Simulation summary

| Formula | Space group | System | Method | Remark | ΔE_sub [eV] |
|---|---|---|---|---|---|
| hafnium diantimonide | I4/mcm | Zr replacing Hf (Zr_Hf), 1/8 substitution | GAM | doubtful: it includes the strain energy of another functional's geometry | -0.4 |
| Ba2MgAu6Si | R-3m | Pd replacing Au (Pd_Au), 1/18 substitution | r2SCAN+SOC | doubtful: it includes the strain energy of another functional's geometry | -0.2 |
| LiNbO3-type lithium tantalate | - | Nb replacing Li (Nb_Li), 1/8 substitution | PET-OMat-S (machine-learned potential) | - | 3.5 |
| Ca2Pt3PdZn4 | C222 | Ag replacing Zn (Ag_Zn) (site 2 of 3), 1/12 substitution | r2SCAN meta-GGA | - | 0.9 |
| GaAl2BAs4 | R3m | Ge replacing Ga (Ge_Ga), 1/4 substitution | HSE06 hybrid DFT | doubtful: it includes the strain energy of another functional's geometry | 1.8 |
| LaSc3Al8 | P3m1 | Hf replacing Sc (Hf_Sc) (next to 12 Al, 1 La and 3 Sc), 1/9 substitution | r2SCAN-L | doubtful: it includes the strain energy of another functional's geometry | 0.2 |
| Cd4ZnSTe4 | Cm | Bi substituting for Te (site 2 of 4), 1 in 12 | r2SCAN+SOC | doubtful: it includes the strain energy of another functional's geometry | 1.9 |
| Cd3SnS4 | P4/mmm | Sb replacing S (Sb_S) (next to 5 Cd and 1 Sn), 1/16 substitution | r2SCAN-L | doubtful: it includes the strain energy of another functional's geometry | 1.8 |
| Mg5Sc6Al | Cmmm | Ag replacing Mg (Ag_Mg) (next to 6 Mg and 8 Sc), 1/15 substitution | r2SCAN meta-GGA | - | -0.3 |
| ZrTe | P-6m2 | Ti substituting for Zr, 1 in 18 | PET-OMAD-S (machine-learned potential) | - | 0.6 |
| Zr2CoGa | P21/m | Nb substituting for Zr (16-fold site), 1 in 16 | rMS-RPBEl | doubtful: it includes the strain energy of another functional's geometry | 0.6 |
| β-Ti3Au | Pm-3n | Ag replacing Ti (Ag_Ti), 1/24 substitution | r2SCAN+SOC | - | 1.2 |
| TaNb2N3 | P-3m1 | C replacing N (C_N) (site 4 of 4), 1/24 substitution | SevenNet-0 (machine-learned potential) | - | 0.1 |
| Si | Ia-3 | Ti substituting for Si, 1 in 64 | MACE-MPA-0 (machine-learned potential) | - | 0.7 |
| Pd2ZnIn | P4/mmm | Si replacing In (Si_In), 1/8 substitution | r2SCAN meta-GGA | - | 0.6 |
| Ti2In3 | P4/m | vanadium replacing Ti, 1/12 substitution | MACE-MPA-0 (machine-learned potential) | - | 1.0 |
| L12 PdCu3 | Pm-3m | Nb substituting for Pd, 1 in 8 | r2SCAN+SOC | doubtful: it includes the strain energy of another functional's geometry | 1.5 |
| sodium metathioborate | R-3c | O replacing S (O_S) (2-fold site), 1/24 substitution | SevenNet-l3i5 (machine-learned potential) | - | -2.9 |
| RhNiP | P31m | As replacing P (As_P) (3-fold site), 1/9 substitution | HSE06 hybrid DFT | doubtful: it includes the strain energy of another functional's geometry | 0.6 |
| Fe7Co | I4/mmm | Pt replacing Fe (Pt_Fe) (site 1 of 3), 1/28 substitution | r2SCAN meta-GGA | doubtful: it includes the strain energy of another functional's geometry | -1.1 |
| TiNb6Ga | Amm2 | Si replacing Ga (Si_Ga), 1/4 substitution | DFT (PBEsol) | - | -0.3 |
| Mg2Au4AgZn | P4/mmm | In replacing Mg (In_Mg) (14-fold site), 1/8 substitution | r2SCAN+SOC | doubtful: it includes the strain energy of another functional's geometry | 0.8 |
| wolframite-type ScTaO4 | P2/c | Pb substituting for Sc, 1 in 4 | rev-vdW-DF2 | doubtful: it includes the strain energy of another functional's geometry | 7.9 |
| CaNb2Ru3 | P4/mmm | Au replacing Ru (Au_Ru) (14-fold site), 1/12 substitution | HSE06 hybrid DFT | - | 1.6 |